Simulation summary

1. model SiOCH: methylated a-SiO$_{2}$, 2.8 Si-CH$_{3}$ nm⁻², 1.4 OH nm⁻², iodoethane adsorbed, simulation cell cross-section 1.45 nm²: ωB97M-V//r2SCAN+rVV10 (remark: not checked against measurements; one patch of a glass that a learned potential made; the slab may have a lower form) E$_{ads}$ of the molecule (negative = bound) -0.58 eV
2. bare Ru(0001), tetrakis(tert-butoxo)hafnium adsorbed on a full inhibitor layer of trimethoxy(propyl)silane (bound by Si(nPr)(OMe)3 → SiC6H15O3* + ½ H2; 1.9 per nm²), less one molecule per cell,, 1.57 nm² cell: rev-vdW-DF2//r2SCAN+rVV10 (remark: not checked against measurements) E$_{ads}$ of the molecule (negative = bound) -1.01 eV
3. bare W(110), HfI4 adsorbed on a full inhibitor layer of aniline (bound by aniline → C6H6N* + ½ H2; 2.0 per nm²), 1.48 nm² cell: r2SCAN+rVV10 (remark: not checked against measurements; the inhibitors move aside, over an unknown barrier) E$_{ads}$ of the molecule (negative = bound) -3.42 eV
4. amorphous Si3N4 with 4.3 NH2 and 4.3 NH per nm², H2 adsorbed on a full inhibitor layer of CF3COOH (bound by CF3COOH + NH2* → C2O2F3* + NH3; 3.4 per nm²), 1.16 nm² cell: r2SCAN+rVV10 (remark: this method missed its lab check on layers' densities and losses; one patch of a glass that a learned potential made; the slab has a lower form) E$_{ads}$ of the molecule (negative = bound) -0.10 eV
5. bare TiN(100) slab, tricarbonyl(trimethylenemethane)ruthenium adsorbed on a full inhibitor layer of ethanethiol (bound by EtSH → C2H5S* + ½ H2; 5.0 per nm²), less one molecule per cell,, simulation cell cross-section 1.78 nm²: r2SCAN+rVV10 (remark: not checked against measurements) E$_{ads}$ of the molecule (negative = bound) -1.06 eV
6. a-Al$_{2}$O$_{3}$ slab with 7.2 surface OH per nm², MoCl5 adsorbed on a full inhibitor layer of ethanol (bound by EtOH + OH* → C2H5O* + H2O; 5.4 per nm²), less one molecule per cell,, simulation cell cross-section 1.11 nm²: optB88-vdW//r2SCAN+rVV10 (remark: not checked against measurements; one patch of a glass that a learned potential made; the slab has a lower form) E$_{ads}$ of the molecule (negative = bound) -1.10 eV